First-principles data

white tin (tin) was studied in GFN1-xTB (tight binding), where its relative energy (diamond lattice taken as zero) equals -640.9 meV/atom.